Within r2SCAN, Zr substituting for Hf (6-fold site) in Hf3Ni4Si4 in Immm (1 in 9) is found to have a substitutional energy of -0.33 eV.
Within PET-OMAD-S (machine-learned potential), Zr2RuRh in Amm2, #38 is found to have a V/N of 17.3 Å^3/atom.
Within SCAN, a Li dopant on a Zn site (Li(Zn)) in ordered ZnSnP1.5Sb0.5 in C2, #5 (dopant: Li, 25%) is found to have a computed widest DOS gap near the Fermi level E_F of 0.551 eV and a computed energy gap between occupied and unoccupied states of 0.000 eV.
A neutral Sc-on-Sn antisite (site 1 of 2) in ScPt12Sn3 in P4/mmm (32-atom cell) was studied in PBEsol, where its N(E) within ~0.4 eV of E_F equals 0.474 states/eV per atom.